DFT results

When a free-standing (001) slab of polar orthorhombic (Pca21) ZrO2 with 6 cation layers (polarization along the c axis, 1×2 cell, 2 added OH⁻ ions on the positive face and 2 added H⁺ ions on the negative face, 1 La_Zr with 1 F_O in the 53 Å² cell, dopants in the outer cation layer of the negative polar surface) is calculated with r2SCAN+rVV10 (remark: not checked against measurements), the solution energy of lanthanum for host + hexagonal La2O3 + HF → La-doped host + monoclinic ZrO2 + H2O is -2.675 eV per La.
When a free-standing (111) slab of polar orthorhombic (Pca21) Hf0.5Zr0.5O2 with 6 cation layers (polar axis c, Hf and Zr in alternate planes, with 1 × (OH⁻ added on the positive face and H⁺ added on the negative face), doped with 1 La for Hf and 1 interstitial H per 45 Å² cell, dopants in the outermost cation layer at the polarization's positive face) is calculated with r2SCAN on r2SCAN+rVV10 geometries (remark: not checked against measurements), the solution energy relative to hexagonal La2O3, H2O and monoclinic HfO2 is -2.112 eV per La.